{"compound": "La3Tl", "space_group": "Pm-3m", "method": "MS2", "density of states N(E) averaged over approximately EF ± 0.2 eV [states/eV per atom]": 1.362, "average Fermi velocity [10⁵ m/s]": 2.901}
{"compound": "MoReTe4", "space_group": "P-6m2", "method": "rev-vdW-DF2", "density of states N(E) averaged over approximately EF ± 0.2 eV [states/eV per atom]": 0.667}
{"compound": "WMo3S6Se2", "space_group": "Pm", "system": "uniaxial strain ∥ [010]: +1%, transverse dimensions constant", "method": "r2SCAN+D3(BJ)", "average nearest-neighbor distance [Å]": 2.420, "shortest Se–neighbor distance in the first coordination shell [Å]": 2.523, "distance from Se to its farthest first-shell neighbor [Å]": 2.531}
{"compound": "CaHgOS", "space_group": "P63mc", "method": "GW (G0W0 from PBE)", "calculated minimum direct band gap [eV]": 1.553}